DFT results

formula; symmetry; system; functional; remark; result
monoclinic InAl7N8; No. 6; carbon-for-nitrogen substitution (C(N)) (site 2 of 8), 1 in 16; SCAN+rVV10; -; "net μ_spin per cell 0.988 Bohr magnetons; largest local spin magnetic moment μ_spin 0.317 Bohr magnetons"
rhombohedral Ba2PtCu; No. 160; rubidium-for-barium substitution (Rb(Ba)) (site 1 of 2), 1 in 14; r2SCAN+SOC; -; average DOS within approximately ±0.4 eV of the Fermi level 0.672 states/eV per atom
tetragonal MgLaPd2Zn(100); No. 119; 4.0 Å film; r2SCAN meta-GGA; doubtful; average DOS within approximately ±0.2 eV of the Fermi level 0.495 states/eV per atom
tetragonal YRh5SnP2; No. 123; -; HISS; -; average DOS within approximately ±0.4 eV of the Fermi level 0.235 states/eV per atom
8H-ZnS; -; rhenium-for-zinc substitution (Re(Zn)) (site 2 of 4), 1 in 24; BEEF-vdW; doubtful: it includes the strain energy of another functional's geometry; ΔE_sub 4.8 eV
tetragonal CuCo3Al2; No. 123; -; DFT (PBEsol); -; "elastic stiffness constant C13 156.7 GPa; elastic stiffness constant C33 278.8 GPa; elastic stiffness constant C44 155.8 GPa; largest local spin magnetic moment μ_spin 0.498 Bohr magnetons; Poisson's ratio (Hill) 0.270; aggregate compressional wave velocity VP 6.787 km s⁻¹"
tetragonal Y2Sc3(110); No. 139; 4.8 Å film; AM05; doubtful: it includes the strain energy of another functional's geometry; surface energy σ 1.2 J m-2
monoclinic Ca3Zn2Si4(010); No. 12; 4.1 Å film; r2SCAN meta-GGA; -; surface energy σ 1.0 J m-2
orthorhombic Ag2CdSnS4; No. 31; lead-for-silver substitution (Pb(Ag)), 1 in 8; r2SCAN meta-GGA; -; "a-axis length 8.034 Å; b lattice parameter 7.290 Å; unit cell dimension c 6.879 Å; ⟨dNN⟩ (dopant site, 4-fold coordination) 2.832 Å; volume change per atom 2.343 %"
cubic Cu3AsSe4; No. 215; antimony-for-arsenic substitution (Sb(As)), 1 in 8; DFT (PBEsol); -; ΔE_sub -0.2 eV
orthorhombic FrY2F7; No. 65; neutral yttrium vacancy (V(Y)), 30-atom cell; r2SCAN meta-GGA; -; "computed largest gap near EF 5.569 eV; computed HOMO-LUMO gap 0.123 eV"
rhombohedral HfNb2Cr2N5; No. 160; molybdenum-for-chromium substitution (Mo(Cr)) (site 1 of 2), 1 in 8; HSEsol; -; largest local spin magnetic moment μ_spin 2.527 Bohr magnetons